[DFT-r2SCAN] Ag3(SO4)F (space group P-43m): ω_max = 1121 cm^-1, highest zone-centre LO frequency = 1117 cm^-1, ⟨ωph⟩ = 332 cm^-1, ΘD from the first moment of the phonon DOS = 636 K, width of the widest forbidden frequency range between phonon bands = 362 cm^-1, E_ZPE = 61.7 meV/atom
[DFT-r2SCAN] monoclinic Mg2NiH4, at 300 K: median free path ℓ of the phonons that carry heat = 17 nm, median group velocity of heat-carrying phonons = 3.2 km/s, median lifetime of heat-carrying phonons = 5.0 ps
[HSE06 + SOC] AuGeAs (space group #5), mobile holes (h⁺): Seebeck coefficient at room temperature and a carrier concentration of 1e+18 cm⁻³ = 428 μV/K, Seebeck coefficient at room temperature and a carrier concentration of 1e+19 cm⁻³ = 240 μV/K, Seebeck coefficient at room temperature and a carrier concentration of 1e+20 cm⁻³ = 96 μV/K, Seebeck coefficient at room temperature and a carrier concentration of 1e+21 cm⁻³ = 40 μV/K
[PBEsol+U] K2Pd3US6 (space group #69): maximum polar-mode LO frequency ωLO = 353 cm^-1
[DFT-r2SCAN] alpha-Zn3V2O8: rms vibrational amplitude of zinc along a single axis at T = 0 K = 0.043 angstrom, rms vibrational amplitude of vanadium along a single axis at T = 0 K = 0.037 angstrom, rms vibrational amplitude of oxygen along a single axis at T = 0 K = 0.057 angstrom
[r2SCAN+rVV10 and r2SCAN] CsHoSiS4 (space group #19): frequency of the strongest IR mode = 501 cm^-1, intensity of the strongest IR band = 399 km/mol, sum of IR intensities = 2144 km/mol, maximum polar-mode LO frequency ωLO = 589 cm^-1
[DFT-r2SCAN] SrBiO3 (space group P21/c): thermal expansion coefficient along the a axis at room temperature = 15.4 ppm/°C, thermal expansion coefficient along the b axis at room temperature = 3.8 ppm/°C, linear thermal expansion coefficient along the c axis at room temperature = 16.9 ppm/°C
[HSE06 + SOC] AgMgGaF6 (space group #163), mobile holes (h⁺) (remark: The holes are so heavy that they may hop rather than move in bands, which the calculation assumes): Seebeck coefficient at room temperature and a carrier concentration of 1e+18 cm⁻³ = 801 μV/K, Seebeck coefficient at room temperature and a carrier concentration of 1e+19 cm⁻³ = 603 μV/K, Seebeck coefficient at room temperature and a carrier concentration of 1e+20 cm⁻³ = 404 μV/K, Seebeck coefficient at room temperature and a carrier concentration of 1e+21 cm⁻³ = 205 μV/K